* rhombohedral graphite (C) (space group R-3m): hybrid DFT (HSE06) calculated occupied-unoccupied gap 0.070 eV
* Bi2Sb4Te9 (space group P1), Br substituting for Te (site 3 of 9), 1 in 18: PBE+D3(BJ) calculated occupied-unoccupied gap 0.000 eV
* ordered In0.4Ga0.6As (space group Cm), neutral As vacancy defect (site 2 of 5), 40-atom cell: r2SCAN+D3(BJ) calculated occupied-unoccupied gap 0.000 eV
* ordered Cd0.5Hg0.5Se (space group P3m1), neutral Cd antisite on the Hg site, 36-atom cell: DFT-PBE calculated occupied-unoccupied gap 0.000 eV
* ordered Ga0.75Al0.25Sb (space group R3m): AM05 calculated occupied-unoccupied gap 0.178 eV
* YPtBi (space group F-43m), neutral B interstitial, 24-atom cell: DFT-PBE calculated occupied-unoccupied gap 0.000 eV
* GeMnTe4Tl2 (space group I-42m): DFT-PBEsol calculated occupied-unoccupied gap 0.000 eV
* LiNa2O4Sb (space group P-6m2), neutral Li antisite on the Na site, under -1% of biaxial strain in the (0001) plane (on the ordered crystal's own axes), 32-atom cell: revTPSS calculated occupied-unoccupied gap 0.000 eV
* BaAgAs (barium silver arsenide) (space group P63/mmc): DFT (LDA) calculated occupied-unoccupied gap 0.000 eV
* GeSb2SeTe3 (space group R3m), P replacing Te (next to 3 Sb), 1 in 12: WC calculated occupied-unoccupied gap 0.000 eV
* stannite Cu2HgSiTe4, Al replacing Si, 1 in 4: DFT-PBEsol calculated occupied-unoccupied gap 0.000 eV
* In8P3As2Sb3 (space group Pm): DFT-PBEsol calculated occupied-unoccupied gap 0.000 eV
* shandite Co3S2Sn2, neutral Sn antisite on the Co site, 28-atom cell: DFT-PBEsol (remark: doubtful: the moment doesn't fit the electron count, so bands are partly filled on this k-mesh) calculated occupied-unoccupied gap 0.000 eV
* ordered Sn0.25Si0.25Ge0.5 (space group P-4m2), In replacing Sn, 1 in 8: WC calculated occupied-unoccupied gap 0.000 eV
* ordered Hf0.25Zr0.75O2 (space group Amm2), neutral Zr vacancy defect (site 2 of 2), 24-atom cell: DFT-PBEsol calculated occupied-unoccupied gap 0.141 eV
* InSb3Te6, P replacing Te (site 5 of 6) in a sheet, 8.33% P: DFT-PBE calculated occupied-unoccupied gap 0.000 eV